crystal	space group	case	theory	computed widest DOS gap near the Fermi level EF [eV]	computed energy of the lowest unoccupied state relative to the highest occupied state [eV]
TiSn3S8	P3m1	N substituting for S (site 6 of 8), 1 in 24	MS0	0.918	0.918